r2SCAN meta-GGA run on Al3TiPt (space group P3m1) finished: length of lattice vector a = 4.251 Å, lattice parameter c = 5.490 Å, volumetric mass density = 6.261 g/cm3, nearest-neighbor distance averaged over all atoms = 2.578 Å, average bond length from Ti to its 11 closest atoms = 2.805 Å